Li5VOF5 (C2/m) was studied in r2SCAN+U, where its density ρ equals 3.13 g/cm³ and its formation energy with respect to competing phases equals 106 meV atom⁻¹. Within r²SCAN, hexagonal AlMg₃La₂ (P6₃/mmc) is found to have a density ρ of 3.95 g/cm³, a formation energy with respect to competing phases of 40 meV atom⁻¹, a cohesion energy of 2.98 eV/atom and a density of states at the Fermi level of 0.87 per eV per atom. cubic Sn₆Cu₈Li₁₅ (Fm-3m) was studied in r²SCAN, where its density ρ equals 4.68 g/cm³, its formation energy with respect to competing phases equals 183 meV atom⁻¹, its cohesion energy equals 2.70 eV/atom and its density of states at the Fermi level equals 0.27 per eV per atom. Within r²SCAN, half-Heusler CdLiSb is found to have a density ρ of 5.49 g/cm³, a formation energy with respect to competing phases of 80 meV atom⁻¹ and a cohesion energy of 2.13 eV/atom. rhombohedral CoScB₂O₆ (R-3) was studied in r2SCAN+rVV10, where its density ρ equals 4.17 g/cm³, its formation energy with respect to competing phases equals 47 meV atom⁻¹ and its cohesion energy equals 6.51 eV/atom. Within optB86b-vdW, YBrF (R-3m) is found to have a density ρ of 4.72 g/cm³. Within r²SCAN, trigonal Cd₂Hg₂LaCs (P-3m1) is found to have a density ρ of 7.36 g/cm³, a formation energy with respect to competing phases of 42 meV atom⁻¹, a cohesion energy of 1.62 eV/atom and a density of states at the Fermi level of 0.87 per eV per atom. Li3Y2Co9O18 (C2/m) was studied in r²SCAN, where its density ρ equals 5.40 g/cm³, its formation energy with respect to competing phases equals 44 meV atom⁻¹ and its cohesion energy equals 5.18 eV/atom. Within r²SCAN, tetragonal BeLi₂Cl₄ (I-42m) is found to have a density ρ of 1.80 g/cm³, a formation energy with respect to competing phases of 6 meV atom⁻¹ and a cohesion energy of 3.63 eV/atom. Within r²SCAN, orthorhombic Tl₄BO₃Cl (Amm2) is found to have a density ρ of 6.65 g/cm³, a formation energy with respect to competing phases of 76 meV atom⁻¹ and a cohesion energy of 4.02 eV/atom. triclinic Ta₃Sc₃O₂Se₁₀ (P-1) was studied in r2SCAN+rVV10, where its density ρ equals 6.12 g/cm³, its formation energy with respect to competing phases equals 109 meV atom⁻¹ and its cohesion energy equals 5.48 eV/atom. Within r²SCAN, trigonal Lu₅B₃O₁₈C₃ (P3) is found to have a density ρ of 5.62 g/cm³, a formation energy with respect to competing phases of 41 meV atom⁻¹ and a cohesion energy of 6.77 eV/atom. hexagonal GaCuLi (P6₃/mmc) was studied in GGA-PBEsol, where its density ρ equals 5.83 g/cm³ and its density of states at the Fermi level equals 0.27 per eV per atom. hexagonal Sn₃Zr₅ (P6₃/mcm) was studied in r²SCAN, where its density ρ equals 7.40 g/cm³, its formation energy with respect to competing phases equals -29 meV atom⁻¹, its cohesion energy equals 5.41 eV/atom and its density of states at the Fermi level equals 0.49 per eV per atom. rhombohedral CuRbF₆ (R-3) was studied in r²SCAN, where its density ρ equals 3.73 g/cm³, its formation energy with respect to competing phases equals 36 meV atom⁻¹ and its cohesion energy equals 2.87 eV/atom. Within r²SCAN, cubic Pd₄Mg₅As₃ (P-43m) is found to have a density ρ of 5.69 g/cm³, a formation energy with respect to competing phases of 179 meV atom⁻¹, a cohesion energy of 3.32 eV/atom and a density of states at the Fermi level of 0.48 per eV per atom. Within r2SCAN+rVV10, monoclinic HF₄N (P2₁) is found to have a density ρ of 2.13 g/cm³, a formation energy with respect to competing phases of 9 meV atom⁻¹ and a cohesion energy of 2.71 eV/atom. Measurements on PtO2 (phase not stated) find a density of 10200 kg/m³ (298 K). Within rev-vdW-DF2, beta-platinum(IV) oxide (Pnnm) is found to have a density ρ of 11.56 g/cm³. Within r²SCAN, Ca3Cu2FeN4 (Pmmm) is found to have a density ρ of 4.21 g/cm³, a cohesion energy of 4.33 eV/atom and a density of states at the Fermi level of 0.189 per eV per atom. ErScO3 (P63cm) was studied in r²SCAN, where its density ρ equals 6.62 g/cm³ and its formation energy with respect to competing phases equals 30 meV atom⁻¹. Within GGA-PBEsol, LiHfS2 (R3m) is found to have a density ρ of 6.19 g/cm³ and a density of states at the Fermi level of 0.39 per eV per atom. rhombohedral SbIO₆ (R-3) was studied in r2SCAN+rVV10, where its density ρ equals 6.26 g/cm³, its formation energy with respect to competing phases equals 27 meV atom⁻¹ and its cohesion energy equals 3.43 eV/atom. orthorhombic zinc tetracyanonickelate(II) (Cccm) was studied in r²SCAN, where its density ρ equals 2.17 g/cm³, its formation energy with respect to competing phases equals 260 meV atom⁻¹ and its cohesion energy equals 5.39 eV/atom. La6InGa (P-6m2) was studied in r2SCAN+rVV10, where its density ρ equals 6.87 g/cm³, its formation energy with respect to competing phases equals 17 meV atom⁻¹, its cohesion energy equals 4.25 eV/atom and its density of states at the Fermi level equals 1.26 per eV per atom.